Computed values

At the HSE06 level, the (0 0 1) surface of SnBaS3 (Pnma, #62) (slab thickness = 7.3 Å) shows a surface energy of 0.55 J/m2.
According to r²SCAN, a neutral As vacancy in YScAsSe (R3m) (28-atom cell, from the pure elements) has a formation energy of 4.15 eV.
At the PET-MAD-S 1.6 (machine-learned potential) level, In2Ba3As4 (C2/m, #12) shows a bulk modulus of 32 GPa.
According to PBEsol, a neutral V_Au center in Bi6AuPt (C2/m, #12) (32-atom simulation cell, with respect to the elemental phases) has a formation energy of 0.45 eV.
According to rev-vdW-DF2, a Bi_Ga center in hexagonal gallium telluride (P6_3/mmc, #194) (sublattice concentration 1/16) (remark: doubtful: it includes the strain energy of another functional's geometry) has a substitution energy of 1.50 eV.
At the LDA level, Hf3Te2 (I4/mmm, #139) shows a density of states within about 0.4 eV of the Fermi level of 0.640 states/eV per atom.
According to HSE06, CsYMnBr6 (P312) has a lattice constant a of 7.168 Å, a lattice constant c of 8.175 Å, a density of 3.451 g/cm³, a mean distance to the nearest neighbour of 2.830 Å and a shortest distance between two atoms of 2.715 Å.
According to PBEsol, a (10-10) thin film of ordered Ba0.5Sr0.5 (≈11 Å thick, Ba → Cs substitution at the outermost Ba sites) has a mean distance to the nearest neighbour of 4.138 Å, a height between the outermost atoms of 10.71 Å and a distance from a replaced site to the nearest atom of the rest of the film of 4.715 Å.
At the r²SCAN level, CdHg6ZnS8 (P-42m) shows a lattice constant a of 5.847 Å and a lattice constant c of 11.71 Å.
According to HSE06, a neutral Ga-on-As antisite (site 3 of 4) in Ga6AlAs4Sb3 (P1) (28-atom cell, from the pure elements) (remark: doubtful: it includes the strain energy of another functional's geometry) has a formation energy of 2.34 eV.
According to PBEsol, Ga substituting for Si (site 3 of 6) in GeSi3C (R3m) (1 in 18) (remark: doubtful: it relaxed to a cell whose proportions differ from the given one's by over 8%) has a substitution energy of 0.53 eV.
According to MS-B86bl, the (0001) surface of NiIr4 (R-3m, #166) (slab thickness = 10.7 Å) (remark: doubtful: it includes the strain energy of another functional's geometry) has a surface energy of 2.73 J/m2.